First-principles data

formula; symmetry; theory; phonon-limited mean free path of electrons at 300 K [nm]; phonon-limited resistivity at 300 K [μΩ cm]
Mn7Pd9; I4/mmm; phonons alone in PBEsol, with the spins held in order, at 300 K; 33.3; 13.02